Calculated properties

## Al7PAs4Sb2 (R3m, No. 160)
PBEsol results
hole mass (harmonic mean over directions): 0.254 m_e
shear modulus (Hill average): 36.23 GPa
Young's modulus (Hill average): 92.06 GPa
elastic constant C11: 121.2 GPa
elastic constant C12: 41.82 GPa

## PbMg3TeSSe2 (Cm, No. 8)
PBEsol results
remark: doubtful
hole mass (harmonic mean over directions): 0.833 m_e

## CaSnTe2 (P4/mmm)
LDA results
hole mass (harmonic mean over directions): 0.058 m_e

## AgPbInS3 (Cm)
optB88-vdW+U results
remark: doubtful
hole mass (harmonic mean over directions): 1.290 m_e

## YAgTeSe (Cmm2, No. 35)
r²SCAN+SOC results
hole mass (harmonic mean over directions): 0.494 m_e

## lithium iridium selenide LiIrSe2 (P-3m1, No. 164)
r²SCAN results
remark: doubtful: two programs disagree under PBEsol
hole mass (harmonic mean over directions): 0.696 m_e

## Ba2LaTaSe6 (R-3)
PBEsol results
hole mass (harmonic mean over directions): 0.322 m_e
elastic constant C11: 87.83 GPa
elastic constant C12: 51.83 GPa
elastic constant C13: 33.38 GPa
elastic constant C33: 58.57 GPa

## Li2HgSiTe4 (I-42m)
HSE06 results
remark: doubtful
hole mass (harmonic mean over directions): 0.372 m_e

## yttrium scandium indium nitride Y2Sc2InN5 (Immm, No. 71)
PBEsol results
hole mass (harmonic mean over directions): 0.427 m_e
shear modulus (Hill average): 123.1 GPa
Young's modulus (Hill average): 301.9 GPa
Poisson's ratio (Hill average): 0.226
longitudinal speed of sound in a polycrystal: 7.682 km/s

## barium zirconium sulfide Ba6ZrS8 (Fm-3m, No. 225)
PBEsol results
remark: doubtful
hole mass (harmonic mean over directions): 0.796 m_e

## SnGe2S5Te (P1, No. 1)
SOGGA results
remark: doubtful: the gap is so narrow that the bands may be inverted
hole mass (harmonic mean over directions): 0.800 m_e

## Au3N (Pm-3m)
MN15-L results
hole mass (harmonic mean over directions): 0.187 m_e